Simulation summary

compound  space group  theory  result
V₂Ga₃Al₄  C2/m, no. 12  DFT (r2SCAN)  vanadium 3d occupation number per atom 4.1; DOS-weighted average of E − EF over occupied V 3d states -1.55 eV; gallium 4s occupation number per atom 1.1; DOS-weighted average of E − EF over occupied Ga 4s states -6.69 eV; gallium 4p occupation number per atom 2.2; DOS-weighted average of E − EF over occupied Ga 4p states -4.35 eV
LiAgS  Fddd, no. 70  r2SCAN + spin-orbit coupling  hole-band spin splitting 0.00 meV; coefficient α of the SOC-induced valence-band spin splitting 0.00 eV Å; conduction-electron spin splitting 0.00 meV; spin-splitting parameter α of the conduction band 0.00 eV Å